Computed values

Formula	Space group	System	Method	Remark	Formation energy per atom [eV atom⁻¹]
orthorhombic InAlO₃	Imma	-	SevenNet-0 (machine-learned potential)	-	-2.22
cubic La₄MgZn₃	Im3̄m	-	r2SCAN meta-GGA	-	-0.26
BaSrBi	Imm2	-	r2SCAN meta-GGA	doubtful: it includes the strain energy of another functional's geometry	-0.94
orthorhombic NiPtGeSi	Pmn2₁	-	DFT (PBEsol)	-	-0.54
orthorhombic HfZr₂C₃	Immm	-	DFT (PBEsol)	-	-0.96
cubic NiRu₃Si₈	Pm3̄m	-	DFT (PBE)	-	-0.30
tetragonal BaFe₂PAs	I4mm	-	r2SCAN meta-GGA	doubtful: it includes the strain energy of another functional's geometry	-0.55
WVS₄	-	sheet	PET-OMat-S (machine-learned potential)	-	-0.87